Simulation summary

We ran r2SCAN+U+rVV10 on monoclinic VI₂Br (C2/m, #12) and found that its electron effective mass parallel to the layers is 2.5 m₀, its electron effective mass for density of states calculations is 2.0 m₀, its conduction band effective density of states N_c at 300 K is 7.2e+19 cm⁻³, its splitting between the lowest CB and the next like-spin CB is 0.12 eV, its E_CBM(opposite spin) − E_CBM is 1.29 eV and its m_h* is 0.86 m₀.
When tetragonal SmScGe (I4/mmm, #139) is calculated with DFT (r2SCAN), the shear modulus μ is 50.4 GPa, the elastic modulus is 123 GPa, the Poisson's coefficient ν is 0.22, the ρ_calc is 6.15 g/cm³, the bulk modulus of elasticity is 73.7 GPa and the elastic anisotropy (universal index) is 0.22.
We ran DFT (r2SCAN) on rhombohedral Na₈CeO₆ (R-3, #148) and found that its electron effective mass for density of states calculations is 49 m₀, its conduction band effective density of states N_c at 300 K is 8.7e+21 cm⁻³, its energy separation to the next conduction band is 0.26 eV, its m_h* is 9.3 m₀, its hole DOS mass m_dh is 22 m₀ and its valence-band effective DOS at 300 K is 2.7e+21 cm⁻³.
We ran r2SCAN+rVV10 on monoclinic C₇H₅N (cyanobenzene) (C2/c, #15) and found that its electron effective mass for density of states calculations is 5.4 m₀, its conduction band effective density of states N_c at 300 K is 3.1e+20 cm⁻³, its energy separation to the next conduction band is 0.26 eV, its m_h* is 2.7 m₀, its hole DOS mass m_dh is 4.0 m₀ and its valence-band effective DOS at 300 K is 2e+20 cm⁻³.